Calculated properties

HSE06 gives O_i near the Al2O3/In0.5Ga0.5As(001) interface with As termination (0.4 Å into the In0.5Ga0.5As from interface 1, the upper As-terminated (001) face of In0.5Ga0.5As against Al2O3, bonded to 3 Al at charge 0, bonded to 3 Al at charge -2) (remark: one site in one model; the glass itself may hold the carrier; the defect moves or rebonds away from this site; its depth differs with its charge; this method missed its lab check) a defect transition level above the valence band of In0.5Ga0.5As for charge -1 → -2, without lattice relaxation after the transition of 1.01 eV, a structural relaxation energy after vertical charging, q = -1 to q = -2 of 0.51 eV, a defect transition level above the valence band of In0.5Ga0.5As for charge -2 → -1, without lattice relaxation after the transition of -0.03 eV, a structural relaxation energy after vertical charging, q = -2 to q = -1 of 0.53 eV and a ΔQ (-1/-2) of 6.6 amu^½ Å.